- Pd5Cd (space group C2/m): r2SCAN+SOC average DOS within approximately ±0.2 eV of the Fermi level 1.282 states/eV per atom
- BeHg3Te4 (space group I-42m): SCAN+rVV10 atomic volume 30.4 Å3/atom
- monoclinic ZrHfSc6O2 (space group Cm, no. 8): r²SCAN elastic-constant Debye temperature TD 388.0 K
- orthorhombic MnCl2 (space group Cmc21, no. 36): rVV10 atomic volume 22.6 Å3/atom
- tetragonal In4AgTa5 (space group P4/mmm, no. 123), keeping the Hf5AgIn4 lattice: r²SCAN average DOS within approximately ±0.2 eV of the Fermi level 0.572 states/eV per atom
- C16H16N2Te4 (space group P-1): HSE06+D3(BJ) (remark: doubtful) direction-averaged hole mass mh (harmonic mean) 1.609 m_e
- Bi3Te2S2 (space group C2/m): r²SCAN average DOS within approximately ±0.2 eV of the Fermi level 0.394 states/eV per atom
- hexagonal Hf2S (space group P63/mmc, no. 194), -1.6% axial strain in the [1-100] direction: SCAN+rVV10 (remark: doubtful) average DOS within approximately ±0.2 eV of the Fermi level 0.451 states/eV per atom
- hexagonal AlPd2Nb (space group P63/mmc, no. 194): MS-B86bl average DOS within approximately ±0.2 eV of the Fermi level 0.651 states/eV per atom
- orthorhombic Ga2Ru (space group Fddd, no. 70), ε_biax = -0.5% in the (001) plane: GW (G0W0@r2SCAN) theoretical min. direct gap 1.499 eV
- cubic ZrSn3O (space group Pm-3m, no. 221): MACE-MPA-0 (machine-learned potential) (remark: without LO-TO splitting) ω_max(Γ) 245 cm-1
- monoclinic Tl4Sc2InLuSe8 (space group C2/m, no. 12), 0.5 GPa: r²SCAN atomic volume 26.8 Å3/atom
- orthorhombic MnTe2 (space group Cmce, no. 64), ε_biax = +1.6% in the (001) plane: HSE theoretical electronic band gap 0.00 eV
- SrAl2O4 (space group P21), -1% biaxial strain in the (010) plane: r²SCAN maximum first-shell O–neighbour separation r_max 1.769 angstrom, out-of-plane strain ε⊥ for the (010) orientation 0.796 %
- tetragonal Pt7W (space group I4/mmm, no. 139): HSE average DOS within approximately ±0.2 eV of the Fermi level 0.595 states/eV per atom
- orthorhombic Ag8TaZr (space group Cmmm, no. 65): MACE-MPA-0 (machine-learned potential) formation energy 0.08 eV/atom
- orthorhombic Al7Cu4Ir (space group Cmm2, no. 35), 16 GPa: LDA atomic volume 12.4 Å3/atom
- tetragonal NaCsPo (space group P4/nmm, no. 129): mBEEF direction-averaged hole mass mh (harmonic mean) 0.936 m_e, median optical transition energy 4.746 eV
- tetragonal Nb2CaSrO6 (space group P4/mmm, no. 123): r²SCAN atomic volume 13.0 Å3/atom
- cubic CoUSb (space group F-43m, no. 216): r2SCAN+SOC average DOS within approximately ±0.2 eV of the Fermi level 1.633 states/eV per atom, max. atomic spin moment ms 2.097 μB, maximum absolute m_orb over all atomic sites 1.598 μB
- tetragonal HfCs2ClBr5 (space group I4mm, no. 107): PET-OMat-S (machine-learned potential) frequency of the lowest Γ-point optical mode (negative values denote imaginary frequencies) 16.49 cm-1
- tetragonal PtRhFe (space group I4mm, no. 107), under +2.4% shear between [001] and [100]: MS-B86bl (remark: not the ground state) magnetic moment 1.15 μ_B/atom
- trigonal Pt3TiS4Se4 (space group P3m1, no. 156), 1 GPa: BEEF-vdW atomic volume 21.2 Å3/atom
- monoclinic C10H4Sb2S2 (space group P21/c, no. 14): r2SCAN+D3(BJ) atomic volume 14.9 Å3/atom